Simulation summary

Compound  System  Functional  Remark  Result
the aqueous cleavage of the Si-O bond of Si(OH)F2-OSi(OH)3 (a cluster model of SiO2) by HF  3 further explicit waters, etchant at 1 mol/L, associative path  ωB97M-V/C-PCM//B3LYP-D4  this method missed its lab check; the change with temperature is unreliable  log10 of the reaction rate per bond in 1/s from the Eyring equation at 80 °C with 1 M etchant 6.0
the aqueous cleavage of the Si-H bond of Si-H on the dimer of a nine-atom cage cut from Si(100) and capped with H (a cluster model of silicon) by OH⁻  3 further explicit waters, etchant at 1 mol/L, associative path  PBE0-D3(BJ)/SMD//B3LYP-D4  this method missed its lab check; the change with temperature is unreliable  log10 of the reaction rate per bond in 1/s from the Eyring equation at 80 °C with 1 M etchant 0.8
hydrolysis of the Si–O bond in the SiO2 cluster model SiF3-OSiH3 by H2O in aqueous solution  3 further explicit waters, in pure water, associative path  LC-ωPBE-D3(BJ)/SMD//B3LYP-D4  this method missed its lab check; the change with temperature is unreliable  log10 of the Eyring rate constant per bond (s⁻¹) in pure water at 80 °C 7.0; log10 of the Eyring rate constant per bond (s⁻¹) in pure water at 160 °C 6.8
oxidative attack of H2O2 on the Ge–Ge bond of the SiGe model cluster Ge(GeH3)(SiH3)(OH)-GeH3 in aqueous solution  3 further explicit waters, etchant at 1 mol/L, multistep oxidation  PBE0-D3(BJ)/SMD//B3LYP-D4  this method missed its lab check; the change with temperature is unreliable; ωB97M-V's barriers for Ge and SiGe are far above those from measured etch rates  log10 of the reaction rate per bond in 1/s from the Eyring equation at 80 °C with 1 M etchant -8.8
H3PO4 attack on an Y(OH)2(H2O)-OY(OH)2(H2O) cluster representing Y2O3 with Y–O bond rupture in aqueous medium  3 further explicit waters, etchant at 1 mol/L, a path on which the metal first binds the new group  ωB97M-V/C-PCM//B3LYP-D4  this method missed its lab check; the change with temperature is unreliable; the metal has fewer neighbors than in many solids, so may react far more easily than its film; the metal may hold too few waters; ωB97M-V's barriers on metals are below measured ones; forms with a further bridge, which can be much lower, were left out  log10 of the reaction rate per bond in 1/s from the Eyring equation at 80 °C with 1 M etchant 2.2; log10 of the reaction rate per bond in 1/s from the Eyring equation at 160 °C with 1 M etchant 4.1
aqueous oxidation of the Si-Si bond of SiH3-SiH3 (a cluster model of silicon) by HO2⁻  3 further explicit waters, etchant at 1 mol/L, multistep oxidation  PBE0-D3(BJ)/SMD//B3LYP-D4  this method missed its lab check; the change with temperature is unreliable  log10 of the reaction rate per bond in 1/s from the Eyring equation at 80 °C with 1 M etchant 5.0
H2SO4-mediated Si–N bond cleavage in the SiF3-NHSiH3 cluster model of SiN_x in water  3 further explicit waters, etchant at 1 mol/L, its parts already together, associative path  r²SCAN-D4/SMD//B3LYP-D4  this method missed its lab check; the change with temperature is unreliable; rough, as its top isn't a saddle; ωB97M-V's Si-N barriers are far below those from measured etch rates  log10 of the pseudo-first-order Eyring rate constant per bond in s⁻¹ at 80 °C and 1 mol/L preassociated etchant 5.3; log10 of the pseudo-first-order Eyring rate constant per bond in s⁻¹ at 160 °C and 1 mol/L preassociated etchant 4.9
the aqueous cleavage of the Si-Si bond of SiH(SiH3)2-SiH3 (a cluster model of silicon) by water  3 further explicit waters, in pure water, direct path with no adduct  ωB97M-V/C-PCM//B3LYP-D4  this method missed its lab check; the change with temperature is unreliable  log10 of the Eyring rate constant per bond (s⁻¹) in pure water at 80 °C -11.2; log10 of the Eyring rate constant per bond (s⁻¹) in pure water at 160 °C -8.1
aqueous Si(OH)3-OSiF3 + HF2⁻ reaction (Si–O cleavage, SiO2 cluster model)  3 further explicit waters, etchant at 1 mol/L, associative path  LC-ωPBE-D3(BJ)/SMD//B3LYP-D4  this method missed its lab check; the change with temperature is unreliable  log10 of the reaction rate per bond in 1/s from the Eyring equation at 80 °C with 1 M etchant 5.6
the aqueous cleavage of the Ge-Ge bond of GeH2(GeH3)-GeH3 (a cluster model of germanium) by F⁻  3 further explicit waters, etchant at 1 mol/L, direct path with no adduct  ωB97M-V/C-PCM//B3LYP-D4  this method missed its lab check; the change with temperature is unreliable; ωB97M-V's barriers for Ge and SiGe are far above those from measured etch rates  log10 of the reaction rate per bond in 1/s from the Eyring equation at 80 °C with 1 M etchant -10.5
aqueous GeH2(OH)-SnH3 + HF2⁻ reaction (Ge–Sn cleavage, GeSn cluster model)  3 further explicit waters, etchant at 1 mol/L, direct path with no adduct  LC-ωPBE-D3(BJ)/SMD//B3LYP-D4  this method missed its lab check; the change with temperature is unreliable  log10 of the reaction rate per bond in 1/s from the Eyring equation at 80 °C with 1 M etchant -6.5
Si–Si bond scission in SiH3-SiH3 (Si cluster model) by aqueous OH⁻  3 further explicit waters, etchant at 1 mol/L, associative path  LC-ωPBE-D3(BJ)/SMD//B3LYP-D4  this method missed its lab check; the change with temperature is unreliable  log10 of the reaction rate per bond in 1/s from the Eyring equation at 80 °C with 1 M etchant 3.0
the aqueous cleavage of the Si-N bond of SiF3-NHSiH3 (a cluster model of silicon nitride) by HF with acetic acid  3 further explicit waters, etchant at 1 mol/L, its parts already together, associative path  r²SCAN-D4/SMD//B3LYP-D4  this method missed its lab check; the change with temperature is unreliable; ωB97M-V's Si-N barriers are far below those from measured etch rates  log10 of the pseudo-first-order Eyring rate constant per bond in s⁻¹ at 80 °C and 1 mol/L preassociated etchant 7.5
the aqueous cleavage of the Si-O bond of Si(OSiH3)2F-OSiH3 (a cluster model of SiO2) by HF with H3O⁺  3 further explicit waters, etchant at 1 mol/L, its parts already together, associative path  DLPNO-CCSD(T)/CBS//B3LYP-D4 plus ωB97M-V/SMD solvation  this method missed its lab check; the change with temperature is unreliable  log10 of the pseudo-first-order Eyring rate constant per bond in s⁻¹ at 80 °C and 1 mol/L preassociated etchant -0.2
aqueous cleavage of the Si-Si bond of SiH2(OH)-SiH2PH2 (a cluster model of phosphorus-doped silicon) by HF2⁻  3 further explicit waters, etchant at 1 mol/L, associative path  PBE0-D3(BJ)/SMD//B3LYP-D4  this method missed its lab check; the change with temperature is unreliable  log10 of the reaction rate per bond in 1/s from the Eyring equation at 80 °C with 1 M etchant 1.1
the aqueous cleavage of the Si-H bond of Si(OSiH3)3-H (a cluster model of silicon's native oxide) by HF with H3O⁺  3 further explicit waters, etchant at 1 mol/L, its parts already together, associative path  r²SCAN-D4/SMD//B3LYP-D4  this method missed its lab check; the change with temperature is unreliable  log10 of the pseudo-first-order Eyring rate constant per bond in s⁻¹ at 80 °C and 1 mol/L preassociated etchant -1.1
Ge-Ge scission by H2O(l) (Ge model cluster: GeH(GeH3)(OH)-GeH3)  3 further explicit waters, in pure water, direct path with no adduct  ωB97M-V/C-PCM//B3LYP-D4  this method missed its lab check; the change with temperature is unreliable; ωB97M-V's barriers for Ge and SiGe are far above those from measured etch rates  log10 of the Eyring rate constant per bond (s⁻¹) in pure water at 80 °C -10.7; log10 of the Eyring rate constant per bond (s⁻¹) in pure water at 160 °C -7.8
HF-mediated Si–N bond cleavage in the Si(NH2)(OH)2-N(SiH3)2 cluster model of SiN_x in water  3 further explicit waters, etchant at 1 mol/L, associative path  ωB97M-V/C-PCM//B3LYP-D4  this method missed its lab check; the change with temperature is unreliable; probably overstates the barrier, as another protonated group would leave first; a lower path may exist; ωB97M-V's Si-N barriers are far below those from measured etch rates  log10 of the reaction rate per bond in 1/s from the Eyring equation at 80 °C with 1 M etchant 1.7
the aqueous cleavage of the Si-O bond of Si(CH3)2(OH)-OSi(OH)3 (a cluster model of a low-k organosilicate) by HF2⁻  3 further explicit waters, etchant at 1 mol/L, direct path with no adduct  PBE0-D3(BJ)/SMD//B3LYP-D4  this method missed its lab check; the change with temperature is unreliable; a lower path may exist  log10 of the reaction rate per bond in 1/s from the Eyring equation at 80 °C with 1 M etchant -1.3
the aqueous oxidation of the Si-B bond of SiH2(OH)-BH3⁻ (a cluster model of boron-doped silicon) by H2O2  3 further explicit waters, etchant at 1 mol/L, one-step oxidation  ωB97M-V/C-PCM//B3LYP-D4  this method missed its lab check; the change with temperature is unreliable; B3LYP-D4 and ωB97M-V disagree, so the saddle may be misplaced; probably too high, as this functional overestimates saddles with a long O-O bond  log10 of the reaction rate per bond in 1/s from the Eyring equation at 80 °C with 1 M etchant -8.7
the aqueous cleavage of the Si-N bond of Si(NH2)3-NHSiF3 (a cluster model of silicon nitride) by HF  3 further explicit waters, etchant at 1 mol/L, associative path  LC-ωPBE-D3(BJ)/SMD//B3LYP-D4  this method missed its lab check; the change with temperature is unreliable; probably overstates the barrier, as another protonated group would leave first; ωB97M-V's Si-N barriers are far below those from measured etch rates  log10 of the reaction rate per bond in 1/s from the Eyring equation at 80 °C with 1 M etchant -0.4
Si-Si bond breaking in Si(OSiH3)3-SiH3 (cluster model of Si with a native oxide overlayer, etchant: HF2⁻, solvent: water)  3 further explicit waters, etchant at 1 mol/L, associative path  PBE0-D3(BJ)/SMD//B3LYP-D4  this method missed its lab check; the change with temperature is unreliable; B3LYP-D4 and ωB97M-V disagree, so the saddle may be misplaced  log10 of the reaction rate per bond in 1/s from the Eyring equation at 80 °C with 1 M etchant -1.1
wet-chemical step in which aqueous HF2⁻ breaks the Si-Br bond on post-halogen-etch silicon (modeled as the cluster SiH(SiH3)2-Br)  3 further explicit waters, etchant at 1 mol/L, associative path  PBE0-D3(BJ)/SMD//B3LYP-D4  this method missed its lab check; the change with temperature is unreliable  log10 of the reaction rate per bond in 1/s from the Eyring equation at 80 °C with 1 M etchant 3.1
aqueous GeF3-SnH3 + OH⁻ reaction (Ge–Sn cleavage, GeSn cluster model)  3 further explicit waters, etchant at 1 mol/L, associative path  PBE0-D3(BJ)/SMD//B3LYP-D4  this method missed its lab check; the change with temperature is unreliable  log10 of the reaction rate per bond in 1/s from the Eyring equation at 80 °C with 1 M etchant -2.2
hydrolysis of the Si–N bond in the SiCN cluster model Si(CH3)(NH2)2-NHSiH3 by H2O in aqueous solution  3 further explicit waters, in pure water, associative path  PBE0-D3(BJ)/SMD//B3LYP-D4  this method missed its lab check; the change with temperature is unreliable; ωB97M-V's Si-N barriers are far below those from measured etch rates  log10 of the Eyring rate constant per bond (s⁻¹) in pure water at 80 °C 0.9; log10 of the Eyring rate constant per bond (s⁻¹) in pure water at 160 °C 1.5
aqueous cleavage of the Si-N bond of Si(NH2)-NH at a corner of the cage Si4(NH)6, whose other corners bear H (a cluster model of silicon nitride) by acid hydrolysis with H3O⁺  3 further explicit waters, etchant at 1 mol/L, associative path  r²SCAN-D4/SMD//B3LYP-D4  this method missed its lab check; the change with temperature is unreliable; ωB97M-V's Si-N barriers are far below those from measured etch rates  log10 of the reaction rate per bond in 1/s from the Eyring equation at 80 °C with 1 M etchant 10.3; log10 of the reaction rate per bond in 1/s from the Eyring equation at 160 °C with 1 M etchant 10.3
aq. HO2⁻ oxidation of SiH2(OH)-Si(SiH3)3 (Si-Si bond, Si cluster model)  3 further explicit waters, etchant at 1 mol/L, multistep oxidation  r²SCAN-D4/SMD//B3LYP-D4  this method missed its lab check; the change with temperature is unreliable  log10 of the reaction rate per bond in 1/s from the Eyring equation at 80 °C with 1 M etchant 7.0
aqueous cleavage of the Si-O bond of SiF-O at a corner of the cube Si8O12, whose other corners bear H (a cluster model of SiO2) by H3PO4  3 further explicit waters, etchant at 1 mol/L, associative path  ωB97M-V/C-PCM//B3LYP-D4  this method missed its lab check; the change with temperature is unreliable  log10 of the reaction rate per bond in 1/s from the Eyring equation at 80 °C with 1 M etchant -1.5; log10 of the reaction rate per bond in 1/s from the Eyring equation at 160 °C with 1 M etchant -0.9
aqueous H2O2 oxidation, with HCl participating, of the Ge–Si bond in a cluster mimicking SiGe (Ge(SiH3)(OH)2-SiH3)  3 further explicit waters, etchant at 1 mol/L, its parts already together, multistep oxidation  ωB97M-V/C-PCM//B3LYP-D4  this method missed its lab check; the change with temperature is unreliable; ωB97M-V's barriers for Ge and SiGe are far above those from measured etch rates  log10 of the pseudo-first-order Eyring rate constant per bond in s⁻¹ at 80 °C and 1 mol/L preassociated etchant 0.1
aqueous Zr(OH)2F-OZr(OH)3 + HF2⁻ reaction (Zr–O cleavage, ZrO2 cluster model)  3 further explicit waters, etchant at 1 mol/L, a path on which the metal first binds the new group  r²SCAN-D4/SMD//B3LYP-D4  this method missed its lab check; the change with temperature is unreliable; the metal has fewer neighbors than in many solids, so may react far more easily than its film; the metal may hold too few waters; ωB97M-V's barriers on metals are below measured ones; forms with a further bridge, which can be much lower, were left out  log10 of the reaction rate per bond in 1/s from the Eyring equation at 80 °C with 1 M etchant 5.0
reaction in water of the OH⁻ anion with the silicon nitride model compound Si(OH)2F-NHSiH3 to break the Si–N bond  3 further explicit waters, etchant at 1 mol/L, associative path  DLPNO-CCSD(T)/CBS//B3LYP-D4 plus ωB97M-V/SMD solvation  this method missed its lab check; the change with temperature is unreliable; ωB97M-V's Si-N barriers are far below those from measured etch rates  log10 of the reaction rate per bond in 1/s from the Eyring equation at 80 °C with 1 M etchant 4.6
aqueous-phase reaction of HF2⁻ with Si(SiH3)(OH)F-SiH3 (Si cluster model) that breaks the Si-Si bond  3 further explicit waters, etchant at 1 mol/L, associative path  ωB97M-V/C-PCM//B3LYP-D4  this method missed its lab check; the change with temperature is unreliable  log10 of the reaction rate per bond in 1/s from the Eyring equation at 80 °C with 1 M etchant 3.8